Simulation summary

We ran HSE06 on glassy Ge22Si7Sb5Se13.2S52.8 (at.%) (remark: a learned potential made the glass) and found that its calculated gap without tail states is 2.81 eV. We ran r2SCAN+D3 on glassy As31Te69 (at.%) (remark: a learned potential made the glass) and found that its calculated gap without tail states is 0.95 eV. We ran HSE06 on glassy As19Te52.6Se28.4 (at.%) (remark: a learned potential made the glass) and found that its calculated gap without tail states is 1.47 eV. When glassy Ge7Si12As18S63 (at.%) is calculated with HSE06 (remark: a learned potential made the glass), the calculated gap without tail states is 3.06 eV. When glassy Ge31Si15Sb14Se20.4S19.6 (at.%) is calculated with HSE06 (remark: a learned potential made the glass), the calculated gap without tail states is 1.74 eV. We ran HSE06 on amorphous Ge19Sb7S40Se34 (remark: a learned potential made the glass) and found that its calculated gap without tail states is 2.50 eV. When glassy Ge30Si10As11Te49 (at.%) is calculated with HSE06 (remark: a learned potential made the glass), the calculated gap without tail states is 1.48 eV. When glassy As24Sb11.5Se64.5 (at.%) is calculated with r2SCAN+D3 (remark: a learned potential made the glass), the calculated gap without tail states is 1.52 eV.